First-principles data

formula  symmetry  functional  remark  enthalpy of formation [eV/atom]
monoclinic In2Al3Ga3P6Sb2  Cm, #8  r2SCAN meta-GGA  -  -0.4
Cs2AgAuSe2  P-6m2  GGA-PBEsol  -  -0.7
monoclinic C6H4Br2O2Se  Pc, #7  r2SCAN+rVV10  doubtful: it includes the strain energy of another functional's geometry  -0.1
rhombohedral Mg4Sn3Se5Te2  R3m, #160  GGA-PBEsol  -  -0.8